Calculated properties

Task: estimate the DD-PBE0 result for an O vacancy in amorphous In-Ga-Zn oxide (In:Ga:Zn = 5:1:3) (mean over samples, Fermi level at the conduction band minimum, against ½O2) (remark: a learned potential made the glass; not checked against measurements).
Answer: E_f + Em (lowest formation energy, long-range migration barrier), q = +2 3.50 eV

Q: What does hybrid DFT (HSE06) give for hydrogen interstitial (H_i) in a-In-Ga-Zn-O with In:Ga:Zn = 1:1:2 (sample average, EF set to the CBM, μ = ½E(H2)) (remark: a learned potential made the glass; the activation energy is too high, to judge by measurements)?
A: The E_f + Em (lowest formation energy, long-range migration barrier), q = +1 is 0.28 eV.

Q: What does hybrid DFT (HSE06) give for V_O in a-In-Ga-Zn-O (In:Ga:Zn = 3:2:1) (174-atom supercell, sample 4, EF at the CBM, referenced to ½O2) (remark: a learned potential made the glass; not checked against measurements; corrected for the glass's own relaxation; a lower path may be missing)?
A: The E_f + Em (lowest formation energy, long-range migration barrier), q = +2 is 3.21 eV.

Q: What does DD-PBE0 give for an O vacancy in amorphous Ga-Zn oxide (Ga:Zn = 1:2) (156-atom sample no. 1, Fermi level at the conduction band minimum, against ½O2) (remark: a learned potential made the glass; not checked against measurements)?
A: The E_f + Em (lowest formation energy, long-range migration barrier), q = +2 is 5.57 eV.

Task: estimate the HISS result for V_O in a-In-Ga-Zn-O (In:Ga:Zn = 1:3:2) (168-atom supercell, sample 1, EF at the CBM, referenced to ½O2) (remark: a learned potential made the glass; not checked against measurements; corrected for the glass's own relaxation).
Answer: E_f + Em (lowest formation energy, long-range migration barrier), q = +2 5.37 eV

Q: What does DFT (r2SCAN) give for V_O in a-In-Ga-O (In:Ga = 1:5) (180-atom supercell, sample 6, EF at the CBM, referenced to ½O2) (remark: a learned potential made the glass; not checked against measurements; corrected for the glass's own relaxation)?
A: The E_f + Em (lowest formation energy, long-range migration barrier), q = +2 is 4.40 eV.

Task: estimate the HISS result for V_O in a-In-Ga-Zn-O (In:Ga:Zn = 1:3:6) (154-atom supercell, sample 7, EF at the CBM, referenced to ½O2) (remark: a learned potential made the glass; not checked against measurements).
Answer: E_f + Em (lowest formation energy, long-range migration barrier), q = +2 5.83 eV

Task: estimate the HISS result for an O vacancy in amorphous In-Ga-Zn oxide (In:Ga:Zn = 4:2:3) (168-atom sample no. 5, Fermi level at the conduction band minimum, against ½O2) (remark: a learned potential made the glass; not checked against measurements).
Answer: E_f + Em (lowest formation energy, long-range migration barrier), q = +2 4.60 eV

Task: estimate the HSE06 (relaxed in HSE06) result for V_O in a-In-Zn-O (In:Zn = 1:2) (156-atom supercell, sample 6, EF at the CBM, referenced to ½O2) (remark: a learned potential made the glass; not checked against measurements; the highest saddle's energy is only estimated).
Answer: E_f + Em (lowest formation energy, long-range migration barrier), q = +2 3.47 eV

Q: What does HSE06 (relaxed in HSE06) give for an O vacancy in amorphous In-Zn oxide (In:Zn = 1:3) (153-atom sample no. 7, Fermi level at the conduction band minimum, against ½O2) (remark: a learned potential made the glass; not checked against measurements; corrected for the glass's own relaxation)?
A: The E_f + Em (lowest formation energy, long-range migration barrier), q = +2 is 2.45 eV.

Q: What does HSE06 (relaxed in HSE06) give for hydrogen interstitial (H_i) in amorphous In-Zn oxide with In:Zn = 1:1 (162-atom supercell, sample 4, EF at the CBM, referenced to ½H2) (remark: a learned potential made the glass; the activation energy is too high, to judge by measurements; corrected for the glass's own relaxation)?
A: The E_f + Em (lowest formation energy, long-range migration barrier), q = +1 is -0.08 eV.

Task: estimate the DFT (r2SCAN) result for an O vacancy in amorphous In-Ga-Zn oxide (In:Ga:Zn = 10:1:1) (177-atom sample no. 5, Fermi level at the conduction band minimum, against ½O2) (remark: a learned potential made the glass; not checked against measurements).
Answer: E_f + Em (lowest formation energy, long-range migration barrier), q = +2 2.34 eV

Q: What does HISS give for hydrogen interstitial (H_i) in a-In-Ga-Zn-O with In:Ga:Zn = 5:1:6 (162-atom supercell, sample 5, EF at the CBM, referenced to ½H2) (remark: a learned potential made the glass; the activation energy is too high, to judge by measurements)?
A: The E_f + Em (lowest formation energy, long-range migration barrier), q = +1 is 0.32 eV.

Task: estimate the hybrid DFT (HSE06) result for V_O in a-In-Ga-Zn-O (In:Ga:Zn = 2:1:2) (161-atom supercell, sample 1, EF at the CBM, referenced to ½O2) (remark: a learned potential made the glass; not checked against measurements; corrected for the glass's own relaxation).
Answer: E_f + Em (lowest formation energy, long-range migration barrier), q = +2 2.89 eV

Task: estimate the DD-PBE0 result for interstitial H in amorphous In-Zn oxide (In:Zn = 2:1) (168-atom sample no. 7, Fermi level at the conduction band minimum, against ½H2) (remark: a learned potential made the glass; the activation energy is too high, to judge by measurements).
Answer: E_f + Em (lowest formation energy, long-range migration barrier), q = +1 0.21 eV

Task: estimate the HISS result for V_O in a-In-Ga-Zn-O (In:Ga:Zn = 2:3:1) (174-atom supercell, sample 4, EF at the CBM, referenced to ½O2) (remark: a learned potential made the glass; not checked against measurements; the highest saddle's energy is only estimated; corrected for the glass's own relaxation).
Answer: E_f + Em (lowest formation energy, long-range migration barrier), q = +2 4.50 eV

Task: estimate the hybrid DFT (HSE06) result for hydrogen interstitial (H_i) in a-In-Ga-Zn-O with In:Ga:Zn = 2:1:1 (171-atom supercell, sample 1, EF at the CBM, referenced to ½H2) (remark: a learned potential made the glass; the activation energy is too high, to judge by measurements).
Answer: E_f + Em (lowest formation energy, long-range migration barrier), q = +1 0.11 eV

Task: estimate the hybrid DFT (HSE06) result for hydrogen interstitial (H_i) in a-In-Ga-Zn-O with In:Ga:Zn = 2:1:3 (162-atom supercell, sample 7, EF at the CBM, referenced to ½H2) (remark: a learned potential made the glass; the activation energy is too high, to judge by measurements).
Answer: E_f + Em (lowest formation energy, long-range migration barrier), q = +1 0.19 eV

Task: estimate the HSE06 (relaxed in HSE06) result for V_O in a-In-Ga-Zn-O (In:Ga:Zn = 1:4:1) (174-atom supercell, sample 6, EF at the CBM, referenced to ½O2) (remark: a learned potential made the glass; not checked against measurements; the highest saddle's energy is only estimated).
Answer: E_f + Em (lowest formation energy, long-range migration barrier), q = +2 4.98 eV

Q: What does HISS give for O-vacancy defect in amorphous In2O3 (180-atom supercell, sample 3, EF at the CBM, referenced to ½O2) (remark: a learned potential made the glass; not checked against measurements)?
A: The E_f + Em (lowest formation energy, long-range migration barrier), q = +2 is 3.63 eV.

Q: What does HSE06 (relaxed in HSE06) give for hydrogen interstitial (H_i) in amorphous In-Ga oxide with In:Ga = 1:2 (180-atom supercell, sample 1, EF at the CBM, referenced to ½H2) (remark: a learned potential made the glass; the activation energy is too high, to judge by measurements; the highest saddle's energy is only estimated)?
A: The E_f + Em (lowest formation energy, long-range migration barrier), q = +1 is 0.67 eV.

Q: What does hybrid DFT (HSE06) give for hydrogen interstitial (H_i) in amorphous In-Ga oxide with In:Ga = 1:1 (180-atom supercell, sample 1, EF at the CBM, referenced to ½H2) (remark: a learned potential made the glass; the activation energy is too high, to judge by measurements)?
A: The E_f + Em (lowest formation energy, long-range migration barrier), q = +1 is 0.23 eV.

Q: What does DFT (r2SCAN) give for hydrogen interstitial (H_i) in amorphous Ga-Zn oxide with Ga:Zn = 5:1 (174-atom supercell, sample 6, EF at the CBM, referenced to ½H2) (remark: a learned potential made the glass; the activation energy is too high, to judge by measurements)?
A: The E_f + Em (lowest formation energy, long-range migration barrier), q = +1 is 0.87 eV.

Task: estimate the HSE06 (relaxed in HSE06) result for an O vacancy in amorphous Ga2O3 (180-atom sample no. 3, Fermi level at the conduction band minimum, against ½O2) (remark: a learned potential made the glass; not checked against measurements).
Answer: E_f + Em (lowest formation energy, long-range migration barrier), q = +2 5.12 eV